{"formula": "Ir(111) slab with a single H-for-Ir substitution at 2.2 Å depth", "case": "H sits at the side of the vacancy, whose formation is included", "xc": "rev-vdW-DF2", "remark": "this method missed its lab check on pure metals", "substitution energy (H taken from gaseous ½ H2, Ir returned to solid Ir) [eV]": 1.46, "impurity segregation energy, E(this site) − E(same site type 4.4 Å deep) [eV]": -0.70}
{"formula": "amorphous SiO2 with 4.1 OH per 100 Å² of surface", "case": "reaction Mo(CO)6 → Mo(CO)5* + CO at a full inhibitor layer of 1,2,4-triazole (bound by triazole + OH* → C2H2N3* + H2O; 3.4 per nm²), less one molecule per cell,, surface cell area 1.45 nm², p = 10 Pa", "xc": "transition-state theory on rev-vdW-DF2//r²SCAN+rVV10", "remark": "not checked against measurements; one patch of a glass that a learned potential made; the slab has a lower form; with estimated vibrations", "log10 k_fwd (k_fwd in s⁻¹, adsorbed reactant) at 250 °C": -4.5}
{"formula": "gas-phase oxidative-addition pathway from RhCl3 + H2 to RhH2Cl3", "xc": "CCSD(T)//ωB97X-D3(BJ)", "remark": "the same calculation in ωB97M-V missed its lab check on activation energies; a ground state's spin is unsure; one step's saddle wasn't found in DFT; a far lower saddle may exist; its basis overbinds saddles with such heavy atoms, so the barrier is probably too low", "TS enthalpy at 298 K relative to separated reactants (singlet pathway, step 2 of 2) [kJ/mol]": -2.2}
{"formula": "an O vacancy near the interface of SiO2 on GaN(1-100)", "case": "0.7 Å into the amorphous SiO2 from interface 1, total charge +1, reaction: H in the O vacancy → the vacancy + H on a nearby anion", "xc": "r²SCAN + harmonic transition-state theory", "remark": "one path at one site in one model; only H's modes are counted; no tunnelling; not checked against measurements", "KIE (kH/kD) of the forward reaction at 125 °C": 2.4, "KIE (kH/kD) of the forward reaction at 400 °C": 1.8, "reverse H/D kinetic isotope effect at 125 °C": 4.4, "reverse H/D kinetic isotope effect at 400 °C": 2.5}
{"formula": "HF adsorbed on monolayer MoS2 (freestanding)", "case": "molecular adsorption, coverage 0.72 nm⁻²", "xc": "r²SCAN+rVV10", "deformation energy of the surface [eV]": 0.00, "adsorbate preparation energy [eV]": 0.01, "E_int between the deformed adsorbate and surface [eV]": -0.17, "Ec^nl contribution to E_ads [eV]": -0.06, "ΔZPE of adsorption [eV]": 0.04, "highest-frequency harmonic mode of the adsorbate [cm^-1]": 3869}
{"formula": "titanium at the coincidence-lattice interface of molybdenum (110) with the oxygen-terminated (0001) face of α-quartz SiO2", "case": "lowest-energy site, one solute atom per 1.19 nm², 17:6 surface unit cell match, twist angle 4.7°, SiO2 strain -0.9% and -4.3%", "xc": "r2SCAN meta-GGA", "remark": "an idealized interface, with no sites tried inside the SiO2; the partner has distorted", "distance between the titanium solute and its closest oxygen neighbor [Å]": 1.97, "distance between the titanium solute and its closest molybdenum neighbor [Å]": 2.67, "Bader charge on the Ti solute atom [e]": 1.44, "Voronoi volume of the Ti solute [Å³]": 15.5}
{"formula": "perovskite modification of SrTiO3", "case": "(001)-oriented film, in-plane lattice constants fixed to those of SrVO3, space group I4cm", "xc": "r²SCAN+rVV10", "remark": "not checked against measurements", "total-energy difference (strained minus stress-free cell) [meV per formula unit]": 41.3, "average in-plane stress (tensile positive) [GPa]": -6.0, "biaxial strain ε (ε > 0 for tension) [%]": -2.03}
{"formula": "gaseous W(NH2)⁻", "case": "quintet, anion of: amidotungsten", "xc": "ωB97X-D3(BJ)", "zero point energy (ZPE) [eV]": 0.624}
{"formula": "single Mo adatom on Ru(0001) with Si in a quarter of its top layer", "xc": "transition-state theory on r²SCAN+rVV10 with PBEsol's prefactor", "remark": "not checked against measurements; the slab's magnetism may be an artefact; the added element's arrangement is assumed", "single-path hopping rate in the most favorable direction at 25 °C [s⁻¹]": 630, "single-path hopping rate in the most favorable direction at 100 °C [s⁻¹]": 58000, "single-path hopping rate in the most favorable direction at 250 °C [s⁻¹]": 1e+07, "single-path hopping rate in the most favorable direction at 400 °C [s⁻¹]": 1.8e+08}
{"formula": "ordered In0.125Al0.875N", "sg": "Cm", "case": "C substitutional on N, ordered alloy structure, 2a position with 4 bonds to Al averaging 1.92 Å in the host, μ − μ(element) = 0 eV for C and -0.2 eV for N", "xc": "r²SCAN with HSE06 band edges", "remark": "not checked against measurements", "energy of formation for net charge +2 with the electron chemical potential at the VBM [eV]": 4.18, "energy of formation for net charge +1 with the electron chemical potential at the VBM [eV]": 3.88, "energy of formation for net charge 0 with the electron chemical potential at the VBM [eV]": 4.46, "energy of formation for net charge -1 with the electron chemical potential at the VBM [eV]": 6.22, "formation energy ΔEf with the Fermi level at the center of the bandgap [eV]": 3.95}
{"formula": "the gas-phase ligand exchange IrCp(CO)2 + AlH3 → IrH(CO)2 + AlH2Cp", "xc": "ωB97M-V on a saddle from the learned potential OrbMol-v2", "remark": "not checked against measurements; DFT didn't confirm this saddle", "TS electronic energy relative to the isolated reactants (singlet surface, step 2 of 2) [kJ/mol]": -53.3}
{"formula": "polar o-phase (Pca21) Hf0.5Zr0.5O2 (110) film with 8 layers of metal ions and vacuum on both sides", "case": "polar c axis, alternating Hf and Zr planes, under -3% biaxial strain, clean surfaces", "xc": "r²SCAN+rVV10", "remark": "not checked against measurements; it may have no barrier to the lower form; only metastable", "cation layer 1–2 spacing (surface layer = 1, avg. of both sides) [Å]": 1.399, "cation layer 2–3 spacing (surface layer = 1, avg. of both sides) [Å]": 2.206, "cation layer 3–4 spacing (surface layer = 1, avg. of both sides) [Å]": 1.576, "cation layer 4–5 spacing (surface layer = 1, avg. of both sides) [Å]": 2.114}